Computed values

SrSi2 (P4_132, No. 213), (001) surface plane, 6.6 Å film
functional: AM05
work function Φ: 2.98 eV

IrO2, (100) film, about 11 Å thick, with Se for the outermost O
functional: PBEsol
work function Φ: 4.99 eV

ZrTa2C3 (Immm), (010) surface, 9.1 Å film
functional: PBE
work function Φ: 3.37 eV

VNbC2 (R-3m, No. 166), (10-10) surface plane, 3.6 Å film
functional: PBE
work function Φ: 3.85 eV

CoCuGe2 (Pmn2_1, No. 31), (100) surface plane, 3.5 Å film
functional: vdW-DF2
work function Φ: 4.81 eV

TiGa3, (100) film, about 8 Å thick, with Ge for the outermost Ga
functional: r2SCAN
work function Φ: 4.34 eV

Mg2Zn (C2/c, No. 15), (001) surface plane, 10.0 Å film
functional: LDA
work function Φ: 4.03 eV

PdTa2Te3Se3, sheet
functional: PBE
remark: doubtful
work function Φ: 4.55 eV

Sn, (110) film, about 10 Å thick
functional: LDA
work function Φ: 4.45 eV

hcp Ag (P6_3/mmc, No. 194), (0001) surface plane, 9.5 Å film
functional: PBEsol
remark: doubtful: the k-mesh, or the interpolation on it, may be too coarse
work function Φ: 4.55 eV
measured: Ag (Fm-3m): work function = 4.3 eV (approximate)

HfNbSe4, sheet
functional: r2SCAN
work function Φ: 5.14 eV

NbWSe4 (C2/m), sheet, 1 layer
functional: r2SCAN+D3(BJ)
work function Φ: 5.49 eV

PtPdSi2 (Pmc2_1, No. 26), (010) surface plane, 6.0 Å film
functional: PBE
work function Φ: 4.78 eV

CrSi2-type TaGe2, (0001) surface plane, 13.5 Å film
functional: rev-vdW-DF2
work function Φ: 4.58 eV

ZrVSe4 (Pc), (010) surface, 6.3 Å film
functional: PBEsol
work function Φ: 5.30 eV

CaSi, (001) film, about 8 Å thick, with Ba for the outermost Ca
functional: PBE
work function Φ: 2.12 eV